Calculated properties

| formula | symmetry | method | E_g^DFT (half-Heusler) [eV] |
|---|---|---|---|
| LaPtSb | P6₃/mmc | the relaxation of a second structure type (r2SCAN) | 0.30 |
| NaInGe | P4/nmm | the relaxation of a second structure type (r2SCAN) | 0.00 |
| NaAgSe | P4/nmm | the relaxation of a second structure type (r2SCAN) | 0.54 |